DFT results

| compound | symmetry | case | experiment | functional | remark | result |
|---|---|---|---|---|---|---|
| Ca2LaO2 | R-3m | - | - | r²SCAN+rVV10 | - | volume per atom 19.5 A^3/atom |
| V2Ru3Zn | #123 | - | - | hybrid DFT (HSE06) | - | elastic constant C33 362.1 GPa; elastic constant C44 125.1 GPa; Poisson's ratio (Hill) 0.274; polycrystalline longitudinal elastic wave velocity v_l 6.509 km s⁻¹; transverse sound velocity v_t of the polycrystalline aggregate 3.632 km s⁻¹; elastic Debye temperature θ_D 508.6 K |
| CaMgRh2N2 | #123 | - | - | r²SCAN+D3(BJ)-ATM | doubtful: the cell and its end members may not have kept one structure | mixing enthalpy with respect to P4/mmm CaRhN and P4/mmm MgRhN 92.67 meV/atom |
| PdB | #63 | in the unit cell of NiB | - | hybrid DFT (HSE06) | - | calculated E_g 0.00 eV |
| monoclinic NO2 | P21/c | at 6 GPa | - | DD-RSH-CAM | - | calculated min. direct gap 6.441 eV |
| Nb2Si | #189 | - | - | DFT (r2SCAN) | - | formation energy per atom -0.55 eV per atom |
| Pt2Si | #139 | uniaxial strain ∥ [001]: -1% | - | DFT-PBEsol | - | ρ_0λ within the basal plane 17.06 10⁻¹⁶ Ω m²; ρλ product along [001] 6.191 10⁻¹⁶ Ω m²; total energy per atom referenced to zero strain 0.965 meV/atom; σ (uniaxial, tension positive) -1.859 GPa |
| AuGeSb | #156 | in the unit cell of AuGeAs | - | hybrid DFT (HSE06) | - | calculated E_g 0.00 eV |
| K2PbCl6 | #164 | - | - | hybrid DFT (HSE06) | - | volume per atom 31.7 A^3/atom |
| HgSnAsSb | #24 | - | - | DFT (r2SCAN) | - | formation energy per atom 0.00 eV per atom |
| β-Ga2Se3 | - | biaxially strained by +1.6% in the (001) plane | unstrained Ga2Se3 (β, Cc): band gap = 1.96 eV (300 K, indirect, electroabsorption) | DFT-PBEsol | - | calculated E_g 1.05 eV |
| InGaAl2N4 | #38 | - | - | DFT-PBEsol | - | volume per atom 11.9 A^3/atom |